Computed values

1. P2 Pd1 W1 [P6<sub>3</sub>/mmc, #194]: TM electronic density of states near the Fermi level (within about 0.4 eV) 0.288 states/eV per atom
2. Bi1 Ga1 Ni5 [P4/mmm, #123], neutral antisite bismuth on the nickel sublattice (Bi<sub>Ni</sub>) (12-fold site), simulation box of 28 atoms: SOGGA electronic density of states near the Fermi level (within about 0.4 eV) 0.589 states/eV per atom
3. GeSiC [P-3m1]: GFN1-xTB (tight binding) electronic density of states near the Fermi level (within about 0.4 eV) 0.155 states/eV per atom
4. Cu5 Sc6 Zn1 [Cmmm, #65]: r2SCAN+D3(BJ) electronic density of states near the Fermi level (within about 0.4 eV) 0.697 states/eV per atom
5. Ba4 Ir2 O9 [P-3m1, #164]: r2SCAN electronic density of states near the Fermi level (within about 0.4 eV) 0.276 states/eV per atom, degree of spin polarisation around E<sub>F</sub> -74.84 %, largest on-site spin moment 1.147 Bohr magnetons
6. Hf3RuCu2 [P4/mmm], neutral Ru-on-Cu antisite, 24-atom cell: SG4 electronic density of states near the Fermi level (within about 0.4 eV) 0.730 states/eV per atom
7. Si3 W5 [C2/c, #15]: r2SCAN+SOC electronic density of states near the Fermi level (within about 0.4 eV) 0.554 states/eV per atom
8. Mg1 Zr3 [Pmmn, #59], neutral vacancy on the magnesium sublattice (V<sub>Mg</sub>), simulation box of 32 atoms: SCAN electronic density of states near the Fermi level (within about 0.4 eV) 1.121 states/eV per atom
9. Cu1 Ir5 Mo1 W5 [Pm, #6], neutral vacancy on the tungsten sublattice (V<sub>W</sub>) (site 1 of 5), simulation box of 24 atoms: PBEsol electronic density of states near the Fermi level (within about 0.4 eV) 0.736 states/eV per atom
10. Ca1 In5 Mn1 [P4/mmm, #123], neutral vacancy on the indium sublattice (V<sub>In</sub>) (12-fold site), simulation box of 28 atoms: r2SCAN electronic density of states near the Fermi level (within about 0.4 eV) 0.420 states/eV per atom, net spin magnetisation per cell 0.000 Bohr magnetons, largest on-site spin moment 3.880 Bohr magnetons
11. Al5 W1 [P6<sub>3</sub>22, #182], yttrium atom occupying a tungsten lattice site (Y<sub>W</sub>), 1 out of 8: PBEsol electronic density of states near the Fermi level (within about 0.4 eV) 0.273 states/eV per atom
12. In12GaSn3 [P4/mmm], neutral In vacancy (site 3 of 5), 32-atom cell: LDA electronic density of states near the Fermi level (within about 0.4 eV) 0.491 states/eV per atom
13. Co1 Ni2 Si4 V2 [P3m1, #156]: HSE06 electronic density of states near the Fermi level (within about 0.4 eV) 0.278 states/eV per atom, degree of spin polarisation around E<sub>F</sub> -30.94 %, largest on-site spin moment 1.149 Bohr magnetons
14. ScNi5Ga7 [Imm2], Si substituting for Ga (next to 7 Ga, 6 Ni and 1 Sc), 14.3% Si: HSE06 (remark: doubtful: the average over energy may be far from the value at the Fermi level itself, and can even change the other way) electronic density of states near the Fermi level (within about 0.4 eV) 0.320 states/eV per atom
15. Hg19 Rb5 [I4/m, #87], neutral vacancy on the rubidium sublattice (V<sub>Rb</sub>) (16-fold site), simulation box of 24 atoms: PBEsol electronic density of states near the Fermi level (within about 0.4 eV) 0.345 states/eV per atom
16. Al5 As1 Ga3 N7 [Cm, #8]: r2SCAN electronic density of states near the Fermi level (within about 0.4 eV) 0.026 states/eV per atom